First-principles data

| formula | space group | system | theory | remark | result |
|---|---|---|---|---|---|
| Au4Ba3In2 | C2/m | -2.4% uniaxial strain along [010], other dimensions held | r2SCAN | doubtful | energy relative to the unstrained structure 3.753 meV per atom |
| Sr2MnWO6 | P21/c | - | HSE06 | not the ground state | calculated band-gap energy 2.54 eV |
| AuIn5Sb6 | C222 | - | PET-MAD-S 1.6 (machine-learned potential) | - | polycrystalline shear modulus in the Voigt-Reuss-Hill approximation 14.14 GPa; E_VRH 38.56 GPa; Poisson's ratio νH in the Hill approximation 0.363; longitudinal wave velocity of the polycrystalline aggregate 3.276 km s⁻¹; transverse acoustic velocity vT in polycrystalline form 1.517 km s⁻¹; θD from the mean sound velocity 157.3 K |
| In3SSe2 | P3m1 | - | rev-vdW-DF2 | - | lowest zone-center optical phonon frequency (negative if imaginary) 11.77 cm-1 |